Compound & System & Theory & Remark & Vertical transition level for charge +2 to +1 above the VBM of 4H-SiC [eV] & E(q = +1, geometry of q = +2) − E(q = +1, relaxed geometry) [eV] & Configuration-coordinate difference ΔQ between the +2 and +1 charge states [amu^½ Å] \\
\hline
V_O near the SiO2/4H-SiC interface, polar (0001) and (000-1) faces & 0.9 Å into a-SiO2 from interface 1, SiO2/4H-SiC(0001) (Si face), 2 Si neighbors & hybrid DFT (HSE06) & one site in one model; a metastable level; this method missed its lab check; includes rebonding & 2.07 & 1.13 & 7.8 \\